Simulation summary

According to r2SCAN-D4//ωB97X-D3(BJ), the gas-phase electron-impact dissociative ionization SnH2Br + e⁻ → H⁺ + SnHBr + 2e⁻ (remark: not checked against measurements) has a thermodynamic energy threshold E_thr at 0 K of 15.30 eV.

According to ωB97M-V//ωB97X-D3(BJ), gaseous NiCl⁺ (cation of: nickel monochloride) has a ground-state multiplicity of 3.

According to transition-state theory on HSE06-D3(BJ)//r2SCAN+rVV10, the reaction SiHCl3 → SiCl3* + H* on dehydrated amorphous SiO2 with 1.4 free OH groups per nm² and strained, exposed Si atoms (A = 1.45 nm², P = 10 Pa) (remark: r2SCAN+rVV10 missed its lab check on sticking probabilities; one patch of a glass that a learned potential made; the product can fall back, so it assumes a further step that takes 1 s; the slab has a lower form) has a common logarithm of the net per-site reaction rate in s⁻¹ at 150 °C, competition from other reactions ignored of -1.6, a common logarithm of the net per-site reaction rate in s⁻¹ at 250 °C, competition from other reactions ignored of -1.3, a common logarithm of the net per-site reaction rate in s⁻¹ at 350 °C, competition from other reactions ignored of -1.2 and a common logarithm of the net per-site reaction rate in s⁻¹ at 450 °C, competition from other reactions ignored of -2.0.

At the PBEsol on r2SCAN geometries level, a single interstitial Al atom in a-Na2Si2O5 (defect charge +3, EF at mid-gap, mean over cells (lowest-energy site in each)) (remark: not checked against measurements; a learned potential made the glass) shows an E_sol (ref. bulk Al) of -3.14 eV and a dissolution energy with respect to a free Al atom of -6.94 eV.

At the HSE06 ΔSCF on r2SCAN+rVV10 geometries level, a Cl atom (in ClMoO2; bonded to Mo, and to Y of the surface) of reacted MoO2Cl2 (split into ClMoO2 (on O and Y) and Cl (on Y)) on uncovered (111) face of Y2O3 in its bixbyite form (at a coverage of 0.52/nm²) (remark: its lab check passed, but had no case like this; other products may be lower) shows a Cl 2p3/2 core-electron binding energy (CEBE) from the adsorbate-free substrate's vacuum level on a scale anchored to one measured line of 203.41 eV.

According to r2SCAN-D4//ωB97X-D3(BJ), the reaction NHBr(g) + e⁻ → NH⁺(g) + Br⁻(g) + e⁻ (remark: not checked against measurements; a ground state's spin is unsure) has a thermodynamic energy threshold E_thr at 0 K of 12.60 eV.

At the r2SCAN-D4//ωB97X-D3(BJ) level, the gas-phase dissociative electron attachment e⁻ + Nb(NtBu)F → Nb(NtBu) + F⁻ (remark: not checked against measurements) shows a thermodynamic energy threshold E_thr at 0 K of 2.71 eV.

According to RPBE//rev-vdW-DF2, iodine transfer from adsorbed MoO2I2 to the Si-terminated (10-11) surface of hexagonal MoSi2 to form adsorbed MoO2I (remark: it probably has a faster way to split; the top lies below the separated reactants or products) has a reaction barrier measured from the adsorbed reactant of -0.01 eV and a transition-state energy referenced to the vapor-phase reactant of -1.71 eV.

At the non-spin-polarized r2SCAN+rVV10//rev-vdW-DF2 level, the decomposition of surface-bound CH3O to surface-bound HCHO and hydrogen adatom on Mo(111) (remark: the same calculation in rev-vdW-DF2 missed its lab check; these minima needn't be the lowest) shows a forward reaction barrier relative to the local minimum directly before the TS of 0.674 eV and a reverse reaction barrier, Eb,rev, from the minimum reached by downhill relaxation from the TS to the product side of 0.774 eV.

According to DFT (PBEsol), a 2-atom rhodium cluster supported on bare β-Mo2N(001) (most stable flat-lying geometry) has a min. d(Rh–Rh), intracluster of 2.80 Å, a shortest bond length to surface N of 1.95 Å, a cluster charge by Bader (QTAIM) partitioning of -0.80 e, a cluster net spin magnetic moment from Hirshfeld analysis of 0.0 μ_B and an energy to detach the cluster from the support with its shape held frozen (positive if bound) of 9.09 eV.

At the BEEF-vdW on rev-vdW-DF2 geometries level, an ordered monolayer of the phosphonic acid C18H39O3P (R-PO(OH)2 → RPO3H* + ½ H2, R = octadecyl) on bare Au(111) (3.92 molecules per nm², 2 per cell) (remark: this kind of calculation missed its lab check; such changes were mostly too negative; without the herringbone reconstruction) shows a work-function modification Δϕ due to the coating of -0.60 eV.

At the RPBE//r2SCAN+rVV10 level, the reaction SiH2CH3* + H* → SiH2* + CH4(g) (elimination from an adsorbed fragment; the group's CH3 leaves with the other site's H) at the two atoms of one dimer (Si-SiH2CH3 and Si-H) on otherwise H-terminated Si(001)-(2×1) (2.36 nm² simulation cell) (remark: not checked against measurements; may be too high, as the path was followed without spin; the path's product lies well above the lowest) shows a reverse activation energy from the adsorbed products of 0.71 eV.

At the HSE06 on r2SCAN+rVV10 geometries level, Te-doped monoclinic ZrO2 (P21/c) with 3.12% of cation sites substituted (relaxed lattice parameters and positions (zero stress), one Zr31TeO64 SQS, no configurational averaging) (remark: not checked against measurements) shows an energy referenced to the polar Pca21 structure of -65.6 meV per formula unit.

At the r2SCAN meta-GGA level, an O vacancy in amorphous In-Ga-Zn oxide (In:Ga:Zn = 5:1:6) (162-atom sample no. 3, Fermi level at the conduction band minimum, against ½O2) (remark: a learned potential made the glass; not checked against measurements; corrected for the glass's own relaxation) shows a ΔEf(min) + ΔEm(long-range) for charge state +2 of 2.64 eV.

According to DFT (PBEsol), the band of the Si-N stretch of NH2 bonded to Hf and Si (mixed with the motion of the slab's own bonds; 4 modes per cell) at the reacting site after the step N-H* + Hf(OMe)4 → N-Hf(OMe)3* + MeOH on β-Si3N4(0001) with 6.0 NH2/nm² and 6.0 NH/nm² (slab model with a cell area of 1.5 nm²) (remark: the product may have lower forms) has an average interatomic distance in the bonds that stretch of 1.754 Å.

At the ωB97M-V//ωB97X-D3(BJ) level, the gas-phase dissociative electron attachment e⁻ + TaMe → Ta⁻ + CH3 (remark: not checked against measurements; an atom's spin-orbit lowering may be too small) shows a thermodynamic energy threshold E_thr at 0 K of 2.69 eV.

According to r2SCAN meta-GGA, substitutional Ni on the Si sublattice paired with a single Si vacancy in NiSi (#62) (remark: not checked against measurements; its lowest form is Ni vacancy plus 2 × Ni on Si's site; a lower path may exist; uses lower magnetic states in which it wasn't relaxed) has a ΔVm (c axis) of 9.6 Å³, an effective attempt frequency from the Vineyard formula, c direction of 0.20 THz and a magnitude of the imaginary frequency at the saddle point along c of 4.6 THz.

At the TASK level, hcp Mg (P63/mmc) (remark: not checked against measurements) shows a Fermi surface area (both spin channels included) of 20.3 Å⁻², an average Fermi velocity of 11.5 ×10⁵ m/s and a DOS at EF of 0.282 states/(eV atom).

According to r2SCAN meta-GGA, an In atom (with a share of the trapped electrons; neighbours O at 2.14, 2.18, 2.19 and 2.19 Å; nearest metal Ga at 2.64 Å; 2.55 Å from the defect) at an O vacancy holding one H (charge -1; as H on metal; the missing O was bonded to 1 In, 1 Ga and 2 Zn; nearest metals Zn at 1.7 Å, Ga at 2.0 Å, Zn at 2.3 Å, In at 2.5 Å and Zn at 3.2 Å) in reduced-density amorphous InGaZnO4 (ρ = 4.75 g cm⁻³) (remark: not checked against measurements; a learned potential made the glass; it may ionize in a larger cell; metals trap two of the electrons, and in HSE06 such forms are almost never as stable as charge +1; without the cell's charged background, about 0.2 eV higher per unit of positive charge; with the core hole its sign may differ) has an initial-state chemical shift of the In 1s binding energy from its mean in the defect-free film of -0.24 eV and an initial-state In 1s core-level shift (CLS) from the same atom's binding energy in the pristine structure of -0.36 eV.

At the r2SCAN meta-GGA level, Si at the Ir/TiN coincidence phase boundary with (111) planes facing each other and N-terminated TiN (most compressed Ir site, solute density 1/1.02 nm⁻², coincidence cell 16:13, twist 13.9°, ε(TiN) = 0.8%, 0.8%) (remark: not checked against measurements; an idealized interface, with no sites tried inside the TiN) shows an E_seg relative to a substitutional site in bulk Ir (negative if bound) of -0.65 eV.

According to LAK on r2SCAN geometries, 3C-SiC (F-43m) with Ga on 3.7% of the C sites (1.8×10²¹ cm⁻³) (periodic array of neutral dopants, at the undoped r2SCAN lattice, no spin-orbit coupling) (remark: not checked against measurements) has a spin magnetic moment per dopant atom of 0.96 μ_B, a Ga local moment of 0.26 μ_B and a magnetic moment on the ligands of Ga of 0.17 μ_B.

According to PBEsol + Boltzmann transport with a constant mean free path, Ni3Sn-type ZrNi3 (r2SCAN-relaxed structure) (remark: not checked against measurements) has an orbital MR (B ⊥ I, Bλ = 100 T nm, three-axis average) of 1.6 %, an orbital MR (B ⊥ I, Bλ = 1000 T nm, three-axis average) of 50 %, a longitudinal orbital magnetoresistance Δρ/ρ at Bℓ = 100 T nm, averaged over three axes of 0.59 % and a longitudinal orbital magnetoresistance Δρ/ρ at Bℓ = 1000 T nm, averaged over three axes of 13 %.

According to RPBE//rev-vdW-DF2, CH3CCH adsorbed on Si-terminated NiSi2(111) (remark: the same calculation in rev-vdW-DF2 missed its lab check) has an adsorption energy, with more negative values meaning stronger binding of -0.96 eV and a formation energy (reference species: CH4(g), H2(g)) of 4.01 eV.

At the HSE06 (partly with r2SCAN force constants) + T-matrix and Boltzmann transport level, a nickel substitutional on magnesium (Ni(Mg)) in periclase (MgO) (1E20 defects/cc, defect charge +2, free-carrier scattering off) (remark: the same calculation in r2SCAN missed its lab check on dopants that give free carriers; the defect's scattering is probably a little low) shows a drop in κ_lat at T = 300 K of 18 % and a Δ(1/κ) at 300 K of 3.9 m K/kW.

At the PBEsol (partly with r2SCAN force constants) + T-matrix and Boltzmann transport level, a fluorine substitutional on oxygen (F(O)) in rutile GeO2 (#136) (defect charge +1, conc. 1E20 cm-3, w/o free-carrier scattering, directional avg.) (remark: the same calculation in r2SCAN missed its lab check on dopants that give free carriers; the defect's scattering is probably a little low) shows a lattice thermal conductivity (LTC) at T = 200 K of 67.9 W/mK, a lattice thermal conductivity (LTC) at T = 400 K of 29.3 W/mK and a lattice thermal conductivity (LTC) at T = 600 K of 18.7 W/mK.

At the transition-state theory on rev-vdW-DF2//r2SCAN+rVV10 level, the reaction O-H* + Hf(NMe2)4 → O-Hf(NMe2)3* + HNMe2 (Hf(NMe2)4 = tetrakis(dimethylamido)hafnium) at a full inhibitor layer of acetic acid (bound by AcOH + OH* → C2H3O2* + H2O; 3.8 per nm²), less one molecule per cell, on disordered RuO2 layer on Ru(0001), with 3.8 OH per nm² (a model of ruthenium's native oxide) (1.57 nm² cell, gas at 10 Pa) (remark: not checked against measurements; from a constrained structure, not a true saddle; its electronic state is in doubt; one patch of a glass that a learned potential made; other bonds change too; the reference layer relaxed to a lower form; with estimated vibrations) shows a base-10 logarithm of the reverse rate coefficient in s⁻¹ at 250 °C of 12.5 and a log10 of the reactive sticking probability at 250 °C of 0.0.

According to r2SCAN meta-GGA, Mo in solid solution in Ta2N (#162) (element-rich limits at μi = μi(pure element) or where a vacancy formation energy reaches zero, other compounds neglected) (remark: this method missed its lab check) has a Q (V_Ta mechanism, equilibrium, Ta-rich, from the most stable site) of 5.94 eV and an activation energy for Ta-vacancy-mediated diffusion at equilibrium under N-rich conditions, referenced to the most stable site of 4.40 eV.

At the r2SCAN + T-matrix and Boltzmann transport level, a silver substitutional on indium (Ag(In)) in bixbyite In2O3 (In position of site symmetry C2, charge state 0, defect density 1E20/cm³) (remark: this method missed its lab check; the change in the bonds probably reaches beyond the atoms calculated) shows an average mass-only phonon-defect scattering rate at 0.5 THz of 5.8e-05 ns⁻¹, an average mass-only phonon-defect scattering rate at 1 THz of 0.00093 ns⁻¹, an average mass-only phonon-defect scattering rate at 1.5 THz of 0.0050 ns⁻¹, an average mass-only phonon-defect scattering rate at 2 THz of 0.018 ns⁻¹, an average mass-only phonon-defect scattering rate at 3 THz of 0.13 ns⁻¹ and an average mass-only phonon-defect scattering rate at 4 THz of 0.45 ns⁻¹.

According to r2SCAN-D4//ωB97X-D3(BJ), the gas-phase ion-pair formation e⁻ + RuOF3 → RuF3⁺ + O⁻ + e⁻ (remark: not checked against measurements; a ground state's spin is unsure) has a thermodynamic energy threshold E_thr at 0 K of 13.30 eV.

At the HSE06 on r2SCAN+rVV10 geometries level, Be-doped m-ZrO2 (P21/c), 3.12 cat% Be, with 1.56% compensating O vacancies (relaxed lattice parameters and positions (zero stress), one Zr31BeO63 SQS, no configurational averaging) (remark: not checked against measurements) shows a HOMO energy relative to the polar Pca2_1 phase, anion-aligned of 0.02 eV and an E_CBM − E_CBM(polar Pca21 phase), aligned at the anions of 0.04 eV.

According to optB88-vdW//r2SCAN+rVV10, an inhibitor layer of aniline (bound by aniline → aniline*) on clean (111) facet of Pt (1.67 nm² periodic slab model) (remark: r2SCAN+rVV10 missed its lab check on layers' densities and losses) has a differential reaction energy per molecule between coverages of 0 and 0.6 nm⁻² of -2.19 eV, a differential reaction energy per molecule between coverages of 0.6 and 1.2 nm⁻² of -1.71 eV, a differential reaction energy per molecule between coverages of 1.2 and 1.8 nm⁻² of -1.23 eV and a differential reaction energy per molecule between coverages of 1.8 and 2.4 nm⁻² of -0.59 eV.

At the r2SCAN with HSE06 band edges level, Sb on Cd's site in zinc-blende CdS (F-43m) (in the growth that favours it most, with chemical potentials relative to the elements of 0 eV for Sb and -1.11 eV for Cd) (remark: not checked against measurements) shows a formation energy at the VBM for charge state +2 of -0.78 eV, a formation energy at the VBM for charge state +1 of -0.32 eV and a defect formation energy at mid-gap of 0.74 eV.